r2SCAN predicts that Mg4Pt5Cu [P4/mmm] has an average net Bader charge per Mg atom of 1.62 e, an average net Bader charge per Pt atom of -1.38 e and an average net Bader charge per Cu atom of 0.39 e.